transition-state theory on r²SCAN+rVV10 predicts that MoCl5 adsorbed on dried amorphous SiO2, with strained, exposed Si and 1.4 free OH per nm² (1.45 nm² cell, gas at 10 Pa) (remark: not checked against measurements; one patch of a glass that a learned potential made; the slab has a lower form) has a log10(θ) at adsorption-desorption equilibrium for the intact molecule, 250 °C, reactions ignored of -5.9.